1. Al2 As2 Sr1 (P6_3/mmc, No. 194): B1WC calculated maximum gap around the Fermi energy 0.795 eV, calculated ε(lowest unoccupied) − ε(highest occupied) 0.795 eV
2. Al5P2Sb3 (R3m), neutral P vacancy (site 2 of 2), 70-atom cell: r²SCAN calculated maximum gap around the Fermi energy 0.551 eV, calculated ε(lowest unoccupied) − ε(highest occupied) 0.000 eV
3. Ca3 Mo1 O6 (R-3, No. 148), P-on-O substitution (PO) (site 1 of 2), 1 in every 24 substituted: r²SCAN calculated maximum gap around the Fermi energy 0.987 eV, calculated ε(lowest unoccupied) − ε(highest occupied) 0.987 eV
4. Al3 In2 P5 (Cm, No. 8): HSE calculated maximum gap around the Fermi energy 2.231 eV, calculated ε(lowest unoccupied) − ε(highest occupied) 2.231 eV
5. As1 Cl1 Nb1 O5 Rb1 (P4/nmm, No. 129): HSE calculated maximum gap around the Fermi energy 4.809 eV, calculated ε(lowest unoccupied) − ε(highest occupied) 4.809 eV
6. Al3B5N5P3 (P1): HSE06+D3 calculated maximum gap around the Fermi energy 1.578 eV, calculated ε(lowest unoccupied) − ε(highest occupied) 1.578 eV
7. orthorhombic BeSiN2 (Pna21), Pd substituting for Be, 1 in 8: PBEsol0 calculated maximum gap around the Fermi energy 2.950 eV, calculated ε(lowest unoccupied) − ε(highest occupied) 2.351 eV, net μ_spin per cell 2 Bohr magnetons, maximum spin magnetic moment on a single atom 1.025 Bohr magnetons
8. Cd1 O6 Zn5 (C2/m, No. 12), neutral O interstitial (O_i), cell size N_atoms = 24: HLE16 calculated maximum gap around the Fermi energy 1.571 eV, calculated ε(lowest unoccupied) − ε(highest occupied) 1.571 eV
9. KAgRuCl6 (P312), Se substituting for Cl, 16.7% Se: GW (G0W0@r2SCAN) (remark: doubtful) calculated maximum gap around the Fermi energy 1.185 eV, calculated ε(lowest unoccupied) − ε(highest occupied) 1.185 eV
10. Ba1 F6 Sn1 V1 (P1, No. 1), neutral Ba interstitial (Ba_i), cell size N_atoms = 27: HISS calculated maximum gap around the Fermi energy 1.039 eV, calculated ε(lowest unoccupied) − ε(highest occupied) 0.653 eV, net μ_spin per cell 7 Bohr magnetons, maximum spin magnetic moment on a single atom 2.305 Bohr magnetons
11. Ag2 Ga2 S1 Te3 (C2, No. 5): r2SCANh calculated maximum gap around the Fermi energy 1.452 eV, calculated ε(lowest unoccupied) − ε(highest occupied) 1.452 eV
12. Cr1 In1 O2 (R-3m, No. 166), Co-on-Cr substitution (CoCr), 1 in every 7 substituted: HSE (remark: doubtful: the run may have ended in a false, metastable or unconverged electronic or spin state) calculated maximum gap around the Fermi energy 0.528 eV, calculated ε(lowest unoccupied) − ε(highest occupied) 0.528 eV, net μ_spin per cell 18 Bohr magnetons